Calculated properties

| crystal | space group | functional | result |
|---|---|---|---|
| Ba3GaAs3 | No. 62 | r2SCAN+rVV10 | average Bader charge of Ba 1.30 e; average Bader charge of Ga 0.48 e; average Bader charge of As -1.46 e |
| AgGa2Sn2 | P4/mbm | r²SCAN | average Bader charge of Ag -0.19 e; average Bader charge of Ga -0.07 e; average Bader charge of Sn 0.16 e |
| MnPtZn4 | No. 11 | r²SCAN | average Bader charge of Mn 0.67 e; average Bader charge of Pt -1.18 e; average Bader charge of Zn 0.13 e |
| AuF2 | No. 140 | r²SCAN | average Bader charge of Au 1.18 e; average Bader charge of F -0.59 e |
| Ag2Au2Sb | No. 127 | r²SCAN | average Bader charge of Ag 0.21 e; average Bader charge of Au -0.37 e; average Bader charge of Sb 0.32 e |
| Li3MnU2Se6 | No. 12 | r²SCAN | average Bader charge of Li 0.91 e; average Bader charge of Mn 1.19 e; average Bader charge of U 1.91 e; average Bader charge of Se -1.29 e |
| Cs5V2Cl12 | No. 2 | r2SCAN+U+rVV10 | average Bader charge of Cs 0.88 e; average Bader charge of V 1.86 e; average Bader charge of Cl -0.67 e |
| HfFe4Ir | No. 216 | r²SCAN | average Bader charge of Hf 1.67 e; average Bader charge of Fe -0.09 e; average Bader charge of Ir -1.31 e |
| La5Zn4Ge | P4/mmm | r²SCAN | average Bader charge of La 1.17 e; average Bader charge of Zn -1.07 e; average Bader charge of Ge -1.55 e |
| C9H6N2O3 | No. 14 | r2SCAN+rVV10 | average Bader charge of C 0.12 e; average Bader charge of H 0.11 e; average Bader charge of O -0.52 e; average Bader charge of N -0.11 e |
| Pd3In2Sb | No. 63 | r²SCAN | average Bader charge of Pd -0.57 e; average Bader charge of In 0.66 e; average Bader charge of Sb 0.39 e |
| CaAgSbTe3 | No. 11 | r2SCAN+rVV10 | average Bader charge of Ag 0.03 e; average Bader charge of Ca 1.48 e; average Bader charge of Sb 0.71 e; average Bader charge of Te -0.74 e |